Relaxed structures from a DFT study of HCl adsorbed on Ni-terminated δ-Ni2Si(100) (axes b < a < c) precovered with 2.9 PF3 per nm²

They can include metastable forms and reference structures, such as a clean host or a free molecule. Learned potentials proposed many of the starting structures, and made any amorphous part.

A slab (ClF9HNi48P3Si24), relaxed in rev-vdW-DF2 with the first 32 atoms held:
86
Lattice="10.2355 0 0 -0.551 10.2207 0 0 0 22.5" pbc="T T F"
Ni 0.311 1.679 6
Ni 7.85 4.234 6
Ni 5.154 6.789 6
Ni 2.457 9.344 6
Ni 4.737 0.949 6.646
Ni 2.041 3.504 6.646
Ni 9.58 6.059 6.646
Ni 6.883 8.614 6.646
Si 9.008 0.055 6.872
Si 6.311 2.61 6.872
Si 3.615 5.165 6.872
Si 0.918 7.72 6.872
Si 2.542 1.332 7.232
Si -0.155 3.887 7.232
Si 7.384 6.443 7.232
Si 4.687 8.998 7.232
Ni 8.507 2.226 7.459
Ni 5.81 4.782 7.459
Ni 3.114 7.337 7.459
Ni 0.417 9.892 7.459
Ni 6.777 0.401 8.104
Ni 4.081 2.956 8.104
Ni 1.384 5.511 8.104
Ni 8.923 8.067 8.104
Ni 0.762 2.154 8.508
Ni 8.3 4.709 8.508
Ni 5.604 7.264 8.508
Ni 2.907 9.819 8.508
Ni 9.268 0.329 9.154
Ni 6.571 2.884 9.154
Ni 3.874 5.439 9.154
Ni 1.178 7.994 9.154
Si 4.999 1.219 9.314
Si 2.297 3.78 9.314
Si 9.839 6.327 9.303
Si 7.136 8.887 9.304
Si 8.729 2.462 9.789
Si 6.029 5.012 9.796
Si 3.337 7.571 9.789
Si 0.643 10.13 9.784
Ni 2.78 1.584 9.902
Ni 0.074 4.129 9.915
Ni 7.619 6.69 9.891
Ni 4.916 9.239 9.915
Ni 7.19 0.83 10.565
Ni 4.484 3.382 10.579
Ni 1.79 5.947 10.565
Ni 9.331 8.497 10.569
Ni 0.355 1.723 11.05
Ni 2.499 9.39 11.05
Ni 7.877 4.27 11.053
Ni 5.188 6.818 11.053
Ni 4.742 0.926 11.535
Ni 2.017 3.507 11.535
Ni 9.56 6.032 11.522
Ni 6.857 8.593 11.523
Si 0.85 7.666 12.134
Si 8.406 10.204 12.135
Si 2.53 1.32 12.192
Ni 8.499 2.214 12.233
Si 6.249 2.541 12.21
Si 3.549 5.098 12.21
Si 7.357 6.414 12.184
Ni 3.102 7.329 12.233
Ni 0.399 9.873 12.239
Si -0.159 3.891 12.252
Ni 5.778 4.747 12.259
Si 4.691 8.994 12.252
Ni 8.878 8.019 12.929
Ni 6.795 0.377 12.964
Ni 4.032 2.905 12.964
Ni 1.359 5.528 12.964
P 7.145 0.554 14.999
P 3.681 2.533 14.978
P 1.518 5.887 14.999
Cl 8.544 7.665 15.18
F 8.649 0.514 15.519
F 3.918 1.057 15.504
F 2.194 2.69 15.505
F 1.397 7.387 15.519
F 6.745 1.888 15.746
F 2.873 5.56 15.744
H 9.334 8.499 15.794
F 0.529 5.236 16.047
F 5.998 9.75 16.047
F 4.403 3.296 16.151

A slab (ClF9HNi48P3Si24), relaxed in rev-vdW-DF2 with the first 32 atoms held:
86
Lattice="10.2355 0 0 -0.551 10.2207 0 0 0 22.5" pbc="T T F"
Ni 0.311 1.679 6
Ni 7.85 4.234 6
Ni 5.154 6.789 6
Ni 2.457 9.344 6
Ni 4.737 0.949 6.646
Ni 2.041 3.504 6.646
Ni 9.58 6.059 6.646
Ni 6.883 8.614 6.646
Si 9.008 0.055 6.872
Si 6.311 2.61 6.872
Si 3.615 5.165 6.872
Si 0.918 7.72 6.872
Si 2.542 1.332 7.232
Si -0.155 3.887 7.232
Si 7.384 6.443 7.232
Si 4.687 8.998 7.232
Ni 8.507 2.226 7.459
Ni 5.81 4.782 7.459
Ni 3.114 7.337 7.459
Ni 0.417 9.892 7.459
Ni 6.777 0.401 8.104
Ni 4.081 2.956 8.104
Ni 1.384 5.511 8.104
Ni 8.923 8.067 8.104
Ni 0.762 2.154 8.508
Ni 8.3 4.709 8.508
Ni 5.604 7.264 8.508
Ni 2.907 9.819 8.508
Ni 9.268 0.329 9.154
Ni 6.571 2.884 9.154
Ni 3.874 5.439 9.154
Ni 1.178 7.994 9.154
Si 4.993 1.225 9.314
Si 2.303 3.774 9.313
Si 9.834 6.333 9.299
Si 7.143 8.883 9.299
Si 8.727 2.461 9.793
Si 6.031 5.014 9.792
Si 3.336 7.57 9.793
Si 0.642 10.13 9.781
Ni 2.771 1.574 9.922
Ni 0.082 4.136 9.894
Ni 7.612 6.684 9.905
Ni 4.923 9.248 9.895
Ni 7.188 0.826 10.573
Ni 4.488 3.386 10.569
Ni 1.786 5.944 10.573
Ni 9.333 8.499 10.564
Ni 0.347 1.727 11.05
Ni 2.503 9.382 11.05
Ni 7.885 4.267 11.055
Ni 5.185 6.825 11.055
Ni 4.721 0.941 11.534
Ni 2.034 3.487 11.534
Ni 9.549 6.049 11.514
Ni 6.875 8.584 11.514
Si 6.254 2.535 12.195
Si -0.176 3.868 12.187
Ni 5.794 4.764 12.234
Si 3.544 5.104 12.195
Si 7.378 6.436 12.234
Si 0.857 7.658 12.161
Si 4.669 8.975 12.188
Ni 0.411 9.885 12.21
Si 8.398 10.211 12.161
Si 2.546 1.337 12.256
Ni 8.484 2.198 12.259
Ni 3.087 7.312 12.259
Ni 6.744 0.33 12.947
Ni 1.315 5.474 12.947
Ni 8.912 8.055 12.947
Ni 4.076 2.951 12.979
P 4.333 3.224 15.026
P 0.882 5.24 14.957
P 5.981 10.111 14.958
Cl 9.233 8.391 15.21
F 9.593 5.304 15.409
F 6.126 8.592 15.413
F 5.786 3.037 15.632
F 4.062 4.664 15.63
F 5.138 0.147 15.657
F 1.212 3.862 15.658
H 8.437 7.561 15.822
F 7.459 0.52 16.072
F 3.545 2.392 16.108
F 1.46 6.2 16.072

A slab (ClF9HNi48P3Si24), relaxed in rev-vdW-DF2 with the first 32 atoms held:
86
Lattice="10.2355 0 0 -0.551 10.2207 0 0 0 22.5" pbc="T T F"
Ni 0.311 1.679 6
Ni 7.85 4.234 6
Ni 5.154 6.789 6
Ni 2.457 9.344 6
Ni 4.737 0.949 6.646
Ni 2.041 3.504 6.646
Ni 9.58 6.059 6.646
Ni 6.883 8.614 6.646
Si 9.008 0.055 6.872
Si 6.311 2.61 6.872
Si 3.615 5.165 6.872
Si 0.918 7.72 6.872
Si 2.542 1.332 7.232
Si -0.155 3.887 7.232
Si 7.384 6.443 7.232
Si 4.687 8.998 7.232
Ni 8.507 2.226 7.459
Ni 5.81 4.782 7.459
Ni 3.114 7.337 7.459
Ni 0.417 9.892 7.459
Ni 6.777 0.401 8.104
Ni 4.081 2.956 8.104
Ni 1.384 5.511 8.104
Ni 8.923 8.067 8.104
Ni 0.762 2.154 8.508
Ni 8.3 4.709 8.508
Ni 5.604 7.264 8.508
Ni 2.907 9.819 8.508
Ni 9.268 0.329 9.154
Ni 6.571 2.884 9.154
Ni 3.874 5.439 9.154
Ni 1.178 7.994 9.154
Si 5 1.218 9.314
Si 2.294 3.777 9.299
Si 9.839 6.327 9.3
Si 7.138 8.891 9.314
Si 8.727 2.459 9.792
Si 6.033 5.014 9.793
Si 3.34 7.576 9.777
Si 0.637 10.127 9.793
Ni 2.779 1.582 9.895
Ni 0.073 4.128 9.908
Ni 7.62 6.693 9.895
Ni 4.917 9.239 9.925
Ni 7.184 0.831 10.57
Ni 4.484 3.389 10.573
Ni 1.794 5.945 10.562
Ni 9.333 8.492 10.573
Ni 5.201 6.826 11.049
Ni 2.492 9.394 11.049
Ni 0.346 1.713 11.055
Ni 7.883 4.271 11.055
Ni 4.731 0.932 11.535
Ni 2.01 3.496 11.515
Ni 9.573 6.027 11.515
Ni 6.866 8.607 11.534
Si 2.52 1.313 12.188
Ni 8.49 2.209 12.234
Si 6.24 2.548 12.198
Si -0.158 3.883 12.242
Si 3.555 5.103 12.156
Si 7.366 6.42 12.187
Ni 3.107 7.331 12.203
Si 0.859 7.656 12.158
Si 8.4 10.201 12.197
Ni 5.785 4.756 12.259
Si 4.691 9.001 12.261
Ni 0.394 9.864 12.259
Ni 4.011 2.919 12.947
Ni 1.377 5.503 12.949
Ni 8.889 7.995 12.947
Ni 6.772 0.395 12.979
P 7.024 0.66 15.028
P 3.568 2.686 14.957
P 8.681 7.535 14.956
Cl 1.655 5.792 15.249
H 2.529 6.756 15.196
F 2.046 2.745 15.397
F 8.813 6.018 15.391
F 8.471 0.463 15.64
F 6.75 2.095 15.64
F 3.906 1.31 15.659
F 7.292 7.806 15.663
F 4.146 3.651 16.067
F 9.62 8.156 16.066
F 5.675 10.04 16.098
